formula & system & theory & remark & initial-state shift in the 3d binding energy of one arsenic atom caused by the defect centered 1.9 Å away [eV] & initial-state shift in the 3d binding energy of one arsenic atom caused by the defect centered 2.5 Å away [eV] & initial-state shift in the 3d binding energy of one indium atom caused by the defect centered 2.9 Å away [eV] & initial-state shift in the 2p binding energy of one gallium atom caused by the defect centered 3.0 Å away [eV] & initial-state shift in the 1s binding energy of one oxygen atom caused by the defect centered 3.1 Å away [eV] & initial-state shift in the 2p binding energy of one aluminum atom caused by the defect centered 3.3 Å away [eV] \\
\hline
Al2O3 on As-terminated In0.5Ga0.5As(001) & regular As-As bond with added 2 H (charge +2; 1.1 Å into the In0.5Ga0.5As from the interface; nearest its centre are H at 1.2 Å, As at 1.9 Å and H at 1.9 Å) in a stack & PBEsol on HSE06 geometries & atoms' shifts narrowly missed their lab check; one small model of the interface; the alloy is an ordered stand-in; atoms move off their sites & 1.02 & 0.39 & 0.65 & 0.48 & 0.69 & 0.58 \\